Compound & Symmetry & Theory & Formation energy [eV atom⁻¹] \\
\hline
monoclinic YCuAl & C2/m, No. 12 & r2SCAN+rVV10 & -0.45 \\